Computed values

bare Co(0001), surface Co atom (bonded to 9 Co, and to Cl of the adsorbate; 0.1 Å above the adsorbate-free surface's top heavy atom; one of 2 alike) beside intact adsorbed MoO2Cl2, coverage 1.19 per nm² by PBEsol ΔSCF on r2SCAN+rVV10 geometries (remark: its lab check passed, but had no case like this; partly dissociated, with a bond stretched by over 18%; at best metastable, as a reacted form is lower; about the mean of a spin-split line) -> Co 2p3/2 binding energy shift relative to the substrate peak -0.22 eV